Compound  Symmetry  Case  Method  Remark  Result  measured
MgZn₂O₃  Cm, No. 8  -  RPBE  -  average electron effective mass 0.22 m₀  -
Zn₄SnSeTe₄  P4mm, No. 99  -  rev-vdW-DF2  doubtful  N(E) within ~0.2 eV of E_F 0.415 states/eV per atom  -
In2CoNiBi2  R3m  +2.25% uniaxial strain along [0001]  LDA  -  calculated band gap 0.0 eV  -
CaCo₄O₈  R3̄m, No. 166  uniaxial strain ∥ [0001]: +1%  PBE  -  maximum spin magnetic moment on a single atom 0.424 Bohr magnetons  -
HfZrSi₂O₈  C222, No. 21  uniaxial strain ∥ [100]: -0.5%  PBE  -  unit-cell parameter a 5.280 Å; unit-cell parameter b 9.918 Å; unit-cell edge length c 5.317 Å; density 5.414 g cm⁻³; mean nearest-neighbour (NN) spacing 1.844 Å; min. Zr–1NN distance 2.013 Å  -
Ta₂NbCN₂  Cm, No. 8  Cm ordered phase, 56% dissimilar pairs  optB88-vdW  -  N(E) within ~0.4 eV of E_F 0.241 states/eV per atom  -
w-BAs  -  -  PBEsol  -  calculated band gap 1.0 eV  BAs (cubic, F-43m): band gap 1.81 eV
NbMo₇  C2/m, No. 12  -  MACE-MPA-0 (machine-learned potential)  without LO-TO splitting  highest Γ-point phonon frequency 258 cm⁻¹  -
GdPtPdAs₂  P4/nmm, No. 129  -  PBE+U  -  unit-cell parameter a 4.447 Å; unit-cell edge length c 9.846 Å  -
CaAl₂HfO₆  P4/mmm, No. 123  -  r2SCAN  -  density 6.326 g cm⁻³; mean nearest-neighbour (NN) spacing 1.962 Å; unit-cell parameter a 3.636 Å; unit-cell edge length c 7.315 Å; average Ca-site bond length (12 nearest neighbors) 2.680 Å  -
CoPdSbAs  Pmm2, No. 25  -  r2SCAN  -  density 8.840 g cm⁻³; mean nearest-neighbour (NN) spacing 2.494 Å; average Sb-site bond length (6 nearest neighbors) 2.621 Å  -
GeSb₂SeTe₃  -  two-dimensional crystal, uniaxial ε = -0.5% along the shortest lattice translation  PBE  doubtful: the gap is so narrow that the bands may be inverted  average electron effective mass 0.10 m₀  -